First-principles data

With DFT (r2SCAN), we obtain for a Ga atom (bonded to 5 O; 3.66 Å from the defect) at an O vacancy holding one H (charge +1; as H on metal; the missing O was bonded to 3 In and 1 Zn; nearest metals In at 2.0 Å, In at 2.1 Å, Zn at 2.5 Å, In at 2.6 Å and Zn at 3.2 Å) in amorphous InGaZnO_x (In/Ga/Zn molar ratio 2/1/3) (remark: such values missed their lab check; a learned potential made the glass) a ⁷¹Ga quadrupole coupling C_Q (eQV_zz/h) of -10.5 MHz and an asymmetry parameter of the nuclear quadrupole interaction of 0.89.